DFT (r2SCAN) gives Ca3Ag2Au4 (space group C2/m) a wavelength (dip in reflectance) of 750 nm and a reflectance (dip in reflectance) of 53 %.
DFT (r2SCAN) gives ScHf2Ru3 (space group P-3m1) a wavelength (dip in reflectance) of 450 nm and a reflectance (dip in reflectance) of 44 %.
DFT (r2SCAN) gives YCuAgAl (space group F-43m) a wavelength (dip in reflectance) of 630 nm and a reflectance (dip in reflectance) of 47 %.
DFT (r2SCAN) gives Nd3NiGa10 (space group Pmmm) a wavelength (dip in reflectance) of 460 nm and a reflectance (dip in reflectance) of 52 %.